DFT results

With DFT (PBEsol), we obtain for Pt5PdCu4 [P4/mmm] (remark: doubtful) a density of states within about 0.2 eV of the Fermi energy of 1.088 states/eV per atom.
Calculations on the (001) surface of VAl12 [Im-3] (3.8 Å film) with r²SCAN+rVV10 yield a density of states within about 0.2 eV of the Fermi energy of 0.398 states/eV per atom and a maximum local spin moment of 2.474 Bohr magnetons.
With DFT (PBEsol), we obtain for Pd3AuZn4 [P4/mmm] a density of states within about 0.2 eV of the Fermi energy of 0.281 states/eV per atom.
Calculations on Ag4Cu [Cmcm] with hybrid DFT (HSE06) yield a density of states within about 0.2 eV of the Fermi energy of 0.221 states/eV per atom.
With DFT (LDA), we obtain for the (10-10) facet of Ti2GaC MAX phase (thickness t = 7.9 Å) (remark: doubtful) a density of states within about 0.2 eV of the Fermi energy of 0.674 states/eV per atom.
Calculations on a (110)-oriented slab of Ti5Ru3 (approx. thickness 9 Å, Mn instead of the outermost Ru) with hybrid DFT (HSE06) yield a density of states within about 0.2 eV of the Fermi energy of 0.550 states/eV per atom.
Calculations on Cr8Rh [I4/mmm] with OFR2 yield a density of states within about 0.2 eV of the Fermi energy of 1.000 states/eV per atom.
With r²SCAN+SOC, we obtain for LaPt2Ga [P6_3/mmc] a density of states within about 0.2 eV of the Fermi energy of 0.454 states/eV per atom.
With DFT (PBEsol), we obtain for the (11-20) surface of YTaN2 [P63/mmc] (4.7 Å film) a density of states within about 0.2 eV of the Fermi energy of 0.566 states/eV per atom.
With DFT (LDA), we obtain for Ag2CuAl2 [R-3m] a density of states within about 0.2 eV of the Fermi energy of 0.302 states/eV per atom.
With DFT (r2SCAN), we obtain for Mn2FeNi [I-4m2] a density of states within about 0.2 eV of the Fermi energy of 0.798 states/eV per atom, a Fermi velocity averaged over the Fermi surface of 3.180 10⁵ m/s, a degree of spin polarisation around E_F of -60.66 % and a maximum local spin moment of 3.641 Bohr magnetons.
Calculations on the (111) surface of Y6Al2N [Fm-3m] (16.4 Å film) with DFT (r2SCAN) yield a density of states within about 0.2 eV of the Fermi energy of 0.903 states/eV per atom.